a Ga vacancy with added H near the interface of amorphous SiO2 on amorphous InGaZnO4 (2.6 Å into the amorphous InGaZnO4 from interface 1) was studied in DFT-r2SCAN (remark: one site in one model; one charge is only metastable; the glass itself may hold the carrier; includes a wider rearrangement of the stack; the same calculation in HSE06 missed its lab check), where its (+3/+2) charge transition level above the VBM of amorphous InGaZnO4 equals -0.11 eV.
near-interface oxygen vacancy in a-Al2O3/a-InGaZnO4 (1.2 Å into the amorphous Al2O3 from interface 1) was studied in HISS (remark: one site in one model; a metastable level in HSE06; includes a wider rearrangement of the stack; the same calculation in HSE06 missed its lab check), where its (+1/0) charge transition level above the VBM of amorphous InGaZnO4 equals 2.94 eV.